## ZnLi4N2 (No. 166)
r2SCAN results
volume: 10.2 Å³ per atom

## Sb4Se3Te3 (No. 8)
rVV10 results
volume: 31.2 Å³ per atom